DFT results

Calculations on (001)-oriented polar orthorhombic ZrO2 (space group Pca2_1) between short-circuited tungsten-terminated WN(0001) electrodes (8-cation-layer monodomain film, abrupt interfaces, NiAs-type WN electrodes strained to match, cubic fluorite as the polarization reference) with TASK on r2SCAN+rVV10 geometries (remark: not checked against measurements; the electrode is strained by up to 6.8%) yield a through-thickness electric field in the film (positive along P, negative against it) of 1.3 MV/cm.
Calculations on a shorted capacitor of polar (Pca21) ZrO2 (001) between Mo(110) electrodes (8 cation planes thick, bcc Mo strained to fit the film, abrupt single-domain model, polarization counted from cubic fluorite, with 1/2 H added for each outermost cation at its top interface, polarized toward the top interface) with LDA on r2SCAN+rVV10 geometries (remark: not checked against measurements) yield a through-thickness electric field in the film (positive along P, negative against it) of -0.4 MV/cm.
With LDA on r2SCAN+rVV10 geometries, we obtain for a shorted metal-ferroelectric-metal structure of Pca2_1 Hf0.5Zr0.5O2(001) with W(110) as top and bottom electrodes (thickness 8 cation planes, ordered alloy, bcc W electrodes strained onto the film, abrupt single-domain, P with respect to cubic fluorite, top interface with its first electrode layer replaced by Nb, P directed toward the top) (remark: not checked against measurements) a through-thickness electric field in the film (positive along P, negative against it) of -1.1 MV/cm.
With TASK on r2SCAN+rVV10 geometries, we obtain for a shorted capacitor of polar (Pca21) ZrO2 (111) between Ru(0001) electrodes (6 cation planes thick, hcp Ru strained to fit the film, abrupt single-domain model, polarization counted from cubic fluorite, with 1/2 H added for each outermost cation at its top interface, polarized toward the top interface) (remark: not checked against measurements) a through-thickness electric field in the film (positive along P, negative against it) of 0.7 MV/cm.
Calculations on a metal–ferroelectric–metal stack (P4mm PbTiO3 (001) film, IrO2 (110) electrodes with O termination, short-circuited) (11 cation planes thick, ending in PbO, rutile IrO2 strained to fit the film, single domain) with RPBE on r2SCAN+rVV10 geometries (remark: not checked against measurements; an electrode reconstructed; an interface reacted) yield a through-thickness electric field in the film (positive along P, negative against it) of -1.8 MV/cm.
Calculations on a shorted capacitor of wurtzite Al0.67Sc0.33N (0001) between Ti-ended TiN(111) electrodes (8 cation planes thick, ordered alloy with zigzag chains of the rarer cation, rock-salt TiN strained to fit the film, single domain, with Mg in place of all the outermost cations at its top interface, polarized toward the top interface) with RPBE on r2SCAN+rVV10 geometries (remark: not checked against measurements; the electrode is strained by up to 5.6%; an interface reacted) yield a through-thickness electric field in the film (positive along P, negative against it) of 3.5 MV/cm.
With r2SCAN+rVV10, we obtain for a metal–ferroelectric–metal stack (P4mm PbZr0.5Ti0.5O3 (001) film, IrO2 (101) electrodes with O termination, short-circuited) (11 cation planes thick, ending in PbO, ordered alloy, rutile IrO2 strained to fit the film, single domain) (remark: not checked against measurements; the electrode is strained by up to 5.9%; an interface reacted) a through-thickness electric field in the film (positive along P, negative against it) of -2.2 MV/cm.
With RPBE on r2SCAN+rVV10 geometries, we obtain for the Ni(001)/ZrO2(100)/Ni(001) heterostructure in short circuit with ZrO2 in the P42/nmc phase (8 cation planes, film clamped to the polar phase's lattice, pseudocubic indices, fourfold axis in-plane along the polar phase's long axis, fcc Ni strained to the film, abrupt single-domain model) (remark: not checked against measurements) a magnitude of the normal component of the electric field within the film of 0.0 MV/cm.
Calculations on a shorted metal-ferroelectric-metal structure of Pca2_1 Hf0.5Zr0.5O2(001) with Mo(110) as top and bottom electrodes (8 cation monolayers of ordered alloy, misfit taken up by straining the bcc Mo, abrupt interfaces, no domain walls, 1/2 ML of H added at the top interface (ML = one per outermost cation), upward polarization referred to cubic fluorite) with RPBE on r2SCAN+rVV10 geometries (remark: not checked against measurements) yield a through-thickness electric field in the film (positive along P, negative against it) of 1.7 MV/cm.
With RPBE on r2SCAN+rVV10 geometries, we obtain for a tetragonal P4mm KNbO3(001) ferroelectric capacitor with Ag(001) electrodes under short-circuit boundary conditions (17 cation planes thick, ending in NbO2, fcc Ag strained to fit the film, started as one domain, polarity named as it started) (remark: not checked against measurements; the film split into two opposed domains, so its polarization and field are only means; sensitive to the k-mesh; carriers spilled into the film in r2SCAN+rVV10, so barriers and fields reflect a pinned band edge, not the interface; rough, as the potential in the film isn't linear) a through-thickness electric field in the film (positive along P, negative against it) of 0.1 MV/cm.
Calculations on a wurtzite-phase ZnO(0001) layer between two nickel (111) contacts held at the same potential (8 cation planes in the film, lattice mismatch taken up by straining the fcc nickel, sharp-interface monodomain model) with r2SCAN+rVV10 (remark: not checked against measurements; a band edge is near the Fermi level in r2SCAN+rVV10, so carriers may spill into the film) yield a through-thickness electric field in the film (positive along P, negative against it) of 4.6 MV/cm.
Calculations on (001)-oriented polar orthorhombic Hf0.5Zr0.5O2 (space group Pca2_1) between short-circuited oxygen-terminated IrO2(100) electrodes (8 cation planes thick, ordered alloy, rutile IrO2 strained to fit the film, abrupt single-domain model, polarization counted from cubic fluorite, with 1 O removed for each outermost cation at its top interface, polarized toward the top interface) with LDA on r2SCAN+rVV10 geometries (remark: not checked against measurements; some inner layers became tetragonal or distorted; an electrode reconstructed) yield a through-thickness electric field in the film (positive along P, negative against it) of -9.8 MV/cm.
Calculations on a shorted metal-ferroelectric-metal structure of Pca2_1 HfO2(111) with Ru(0001) as top and bottom electrodes (6 cation planes thick, hcp Ru strained to fit the film, abrupt single-domain model, polarization counted from cubic fluorite, with 1/2 O removed and 1/2 N added for each outermost cation at its top interface, polarized toward the top interface) with r2SCAN+rVV10 (remark: not checked against measurements) yield a through-thickness electric field in the film (positive along P, negative against it) of -0.8 MV/cm.
Calculations on (001)-oriented polar orthorhombic HfO2 (space group Pca2_1) between short-circuited titanium-terminated TiN(111) electrodes (8 cation planes thick, rock-salt TiN strained to fit the film, abrupt single-domain model, polarization counted from cubic fluorite, with 1/2 F added for each outermost cation at its top interface, polarized away from the top interface) with TASK on r2SCAN+rVV10 geometries (remark: not checked against measurements) yield a through-thickness electric field in the film (positive along P, negative against it) of -0.4 MV/cm.
With PBEsol on r2SCAN+rVV10 geometries, we obtain for a shorted capacitor of polar (Pca21) Hf0.5Zr0.5O2 (111) between Ir(111) electrodes (6 cation planes thick, ordered alloy, fcc Ir strained to fit the film, abrupt single-domain model, polarization counted from cubic fluorite, with 1 O added for each outermost cation at its top interface, polarized toward the top interface) (remark: not checked against measurements) a through-thickness electric field in the film (positive along P, negative against it) of 5.6 MV/cm.
With r2SCAN+rVV10, we obtain for (0001)-oriented wurtzite-type Al0.67Sc0.33N between Ru(0001) electrodes at zero bias (8 cation planes thick, ordered alloy with zigzag chains of the rarer cation, hcp Ru strained to fit the film, abrupt single-domain model, with 2/3 N added for each outermost cation at its top interface, polarized away from the top interface) (remark: not checked against measurements) a through-thickness electric field in the film (positive along P, negative against it) of -4.7 MV/cm.